{"compound": "Sn2SbSe4", "space_group": "#43", "method": "r2SCAN+rVV10", "states at Fermi level with spin-orbit coupling [per eV per atom]": 0.23}
{"compound": "YbH2P2O7", "space_group": "#15", "method": "r²SCAN", "nearest neighbours (H–O) [Å]": 1.01, "nearest neighbours (P–O) [Å]": 1.48, "nearest neighbours (Yb–O) [Å]": 2.28}
{"compound": "CdSe", "space_group": "#59", "method": "r2SCAN+rVV10", "hole mass (along a) [m_e]": 0.25, "hole mass (along c) [m_e]": 1.2, "hole mass (along b) [m_e]": 2.8, "experiment": "CdSe (hexagonal, P63mc): hole mass 0.45 m_e (in the basal plane, 298 K); CdSe (wurtzite, P63mc): hole mass 1.1 m_e (along c, A valence band)"}
{"compound": "Y4CSe", "space_group": "#15", "method": "r²SCAN", "mean Bader basin volume (Y) [Å³]": 24.9, "mean Bader basin volume (C) [Å³]": 22.8, "mean Bader basin volume (Se) [Å³]": 32.2}
{"compound": "AgIrAsO6", "space_group": "#163", "method": "r²SCAN", "mean Bader charge (Ag) [e]": 1.02, "mean Bader charge (Ir) [e]": 2.14, "mean Bader charge (As) [e]": 2.77, "mean Bader charge (O) [e]": -0.99}
{"compound": "AgAuZn5", "space_group": "#74", "method": "r²SCAN", "reflectance (450 nm) [%]": 70, "reflectance (550 nm) [%]": 66, "reflectance (633 nm) [%]": 61, "reflectance (650 nm) [%]": 61}
{"compound": "FeRuSb4", "space_group": "P2/m", "method": "r²SCAN", "elastic constant (C11) [GPa]": 209, "elastic constant (C12) [GPa]": 55.3, "elastic constant (C13) [GPa]": 53.6, "elastic constant (C22) [GPa]": 144, "elastic constant (C23) [GPa]": 19.9, "elastic constant (C33) [GPa]": 243}
{"compound": "Pd3Cu2Si", "space_group": "Cmmm", "method": "r²SCAN", "states at the Fermi level [per eV per atom]": 0.31}
{"compound": "MnSn2F11", "space_group": "#5", "method": "r2SCAN+U", "volume [Å³ per atom]": 12.7}
{"compound": "VWMo2", "space_group": "P4/mmm", "method": "r²SCAN", "states at the Fermi level per eV per atom of its element (V 3d)": 0.41, "states at the Fermi level per eV per atom of its element (W 5d)": 0.22, "states at the Fermi level per eV per atom of its element (Mo 4d)": 0.35}
{"compound": "ScRhSn2", "space_group": "#63", "method": "r²SCAN", "calculated band gap [eV]": 0.00}
{"compound": "Sr3AcFe2O8", "space_group": "#38", "method": "r2SCAN+U", "nearest neighbours (Fe–O) [Å]": 1.92, "nearest neighbours (Ac–O) [Å]": 2.47, "nearest neighbours (Sr–O) [Å]": 2.49}
{"compound": "Nb2RhAu", "space_group": "#123", "method": "r²SCAN", "states at the Fermi level [per eV per atom]": 0.81}
{"compound": "Ca5Ir2Zn5", "space_group": "C2/m", "method": "r²SCAN", "colour CIELAB (L*)": 77, "colour CIELAB (a*)": 0.00, "colour CIELAB (b*)": 3, "colour CIELAB (C*)": 3}
{"compound": "Ca4PtAu2", "space_group": "#166", "method": "r²SCAN", "nearest neighbours (Ca–Au) [Å]": 3.03, "nearest neighbours (Ca–Pt) [Å]": 3.04}
{"compound": "Ti6NbAl5", "space_group": "#65", "method": "r²SCAN", "net magnetic moment [μB per atom]": 0.05}